With HSE06@PBE, we obtain for a (100)-oriented surface of orthorhombic Ga3P2As [No. 44] (3.9 Å thick) an EA of 3.45 eV.
Calculations on a (11-20)-oriented surface of rhombohedral MgSnAs2 [No. 160] (6.5 Å thick) with GGA-PBE yield an EA of 4.92 eV.
With rev-vdW-DF2, we obtain for a two-dimensional (2D) nanosheet of rhombohedral Zn2PI [No. 160] (4 layers thick) (remark: doubtful: the result may have an error that comes from the set-up or the analysis) an EA of 3.40 eV.
Calculations on the (11-20) surface of In3GaAlAs5 [R3m] (6.3 Å film) with TPSS yield an EA of 4.61 eV.
With PBE+D3(BJ), we obtain for a (11-20)-oriented surface of trigonal Ga2NAs [No. 156] (7.3 Å thick) an EA of 4.43 eV.
With HSE03, we obtain for a neutral Se vacancy in a sheet of Sc2SeTe2 (35-atom cell) (remark: doubtful) an EA of 4.33 eV.
Calculations on a (010)-oriented surface of monoclinic ordered Ga0.5Al0.5Sb [No. 8] (4.4 Å thick) with HSE06@PBE yield an EA of 3.59 eV.
With HSE06@PBE, we obtain for the (001) surface of α-cristobalite SiO2 [P41212] (5.3 Å film) an EA of 4.11 eV. In experiments on SiO2 (amorphous), the electron affinity is 0.9 eV (298 K).
Calculations on the (11-20) surface of Al2NP [R3m] (5.2 Å film) with HSE06 hybrid DFT yield an EA of 4.09 eV.
Calculations on a (11-20)-oriented surface of rhombohedral ordered KCl0.5Br0.5 [No. 166] (4.4 Å thick) with GGA-PBE yield an EA of 1.57 eV.
Calculations on a (100)-oriented surface of orthorhombic In2GaP2As [No. 44] (8.3 Å thick) with GGA-PBE yield an EA of 3.94 eV.
With r2SCAN meta-GGA, we obtain for a (100)-oriented surface of tetragonal Pb2SnSe3 [No. 139] (8.6 Å thick) an EA of 3.63 eV.
Calculations on a (11-20)-oriented surface of trigonal calcium nitride chloride [No. 164] (5.4 Å thick) with GGA-PBE yield an EA of 2.23 eV.
Calculations on the (100) surface of Cd3SSe2 [Imm2] (6.5 Å film) with GGA-PBEsol yield an EA of 4.17 eV.
Calculations on a (010)-oriented surface of monoclinic ordered InP0.6As0.4 [No. 8] (8.6 Å thick) with r2SCAN meta-GGA yield an EA of 4.00 eV.
With DFT-LDA, we obtain for a two-dimensional (2D) nanosheet of 3R-molybdenum disulfide (1 layer thick) an EA of 4.38 eV. In experiments on MoS2 (P63/mmc), the electron affinity is 4 eV.
Calculations on the (111) surface of PbF2 [Fm-3m] (17.0 Å film) with r2SCAN meta-GGA yield an EA of 2.14 eV.
With GGA-PBEsol, we obtain for a (101)-oriented surface of TlSe-type thallium indium diselenide (10.4 Å thick) an EA of 3.62 eV.
Calculations on a (110)-oriented surface of zincblende indium phosphide (12.5 Å thick) with r2SCAN meta-GGA yield an EA of 3.93 eV. In the lab, it shows an electron affinity of 4.38 eV (single crystal, (110) face, photoelectric threshold minus gap).
With BLYP, we obtain for a (001)-oriented surface of B1 yttrium nitride (7.3 Å thick) an EA of 2.13 eV.
Calculations on a (010)-oriented surface of monoclinic Li3Zn2SbO6 [No. 12] (4.6 Å thick) with GGA-PBE yield an EA of 3.37 eV.
Calculations on a (0001)-oriented surface of 4H diamond (carbon) (8.3-Å-thick slab passivated with hydrogen) with r2SCAN meta-GGA yield an EA of 0.45 eV.
With r2SCAN+rVV10, we obtain for a sheet of SnGeS2Se2 [Pm] (4 layers) (remark: doubtful) an EA of 5.51 eV.
Calculations on the (10-11) surface of CaCd2Sb2 [P-3m1] (7.1 Å film) with GGA-PBEsol yield an EA of 3.76 eV.
With PBE+U, we obtain for a (11-20) surface slab of ordered Mg0.5Zn0.5Se (around 8 Å in thickness) an EA of 3.56 eV.
With GGA-PBEsol, we obtain for the (100) surface of rutile GeO2 [P42/mnm] (8.9 Å film) an EA of 6.18 eV.
With DFT-LDA, we obtain for a (11-20)-oriented surface of akimotoite (magnesium metasilicate) [No. 148] (9.4 Å thick) an EA of 3.26 eV.
Calculations on a (100)-oriented surface of tetragonal In3AsSb2 [No. 119] (4.5 Å thick) with r2SCAN meta-GGA yield an EA of 3.88 eV.
With DFT-LDA, we obtain for a (110)-oriented surface of orthorhombic silver indium sulfide (10.6 Å thick) an EA of 5.30 eV.
With PBE0@PBE, we obtain for a (100)-oriented surface of tetragonal SrZnPF [No. 129] (4.0 Å thick) an EA of 2.57 eV.
Calculations on a (110)-oriented surface of zincblende hafnium carbide [No. 216] (14.1 Å thick) with GGA-PBEsol yield an EA of 3.02 eV.
Calculations on a (110)-oriented surface of zincblende cadmium telluride [No. 216] (9.1 Å thick) with HSE06 hybrid DFT yield an EA of 3.41 eV. As measured, CdTe (F-43m) has an electron affinity of 4.28 eV (p-type).